DFT results

We ran r2SCAN on Cu2HfO4 (space group P21/c) and found that its mean atomic volume is 11.2 Å³ per atom.
When Hf2 N4 Ti1 (space group R-3m) is calculated with r2SCAN, the mean atomic volume is 11.4 Å³ per atom.
We ran r2SCAN on ZrSnGe2 (space group Cmcm) and found that its mean atomic volume is 20.2 Å³ per atom.
When Ni1 Po1 Sb1 V2 (space group P-6m2) is calculated with r2SCAN, the mean atomic volume is 19.2 Å³ per atom.
We ran r2SCAN on Ba2 Mg3 O5 (space group P4/nmm) and found that its mean atomic volume is 14.0 Å³ per atom.
When N5 Sc3 W1 (space group P-1) is calculated with r2SCAN, the mean atomic volume is 12.0 Å³ per atom.
When Al1 Bi1 Sc2 Te5 (space group P3m1) is calculated with r2SCAN+rVV10, the mean atomic volume is 31.1 Å³ per atom.
We ran r2SCANh on Co1 O4 Zn3 (space group P3m1) and found that its mean atomic volume is 11.8 Å³ per atom.